LaCmBr<sub>3</sub>Cl<sub>3</sub> (P-6, #174), 1/1 superlattice
functional: HSE06
calculated energy band gap: 4.98 eV